When KCuHfSe2S (Cmcm, #63) is calculated with r2SCAN, the field gradient Vzz (Se) is 5.61 ×10²¹ V/m², the field gradient's asymmetry (Se) is 0.54, the field gradient Vzz (S) is -2.11 ×10²¹ V/m², the field gradient's asymmetry (S) is 0.81, the quadrupole coupling size (S) is 3.55 MHz and the highest NQR line (S) is 1.96 MHz.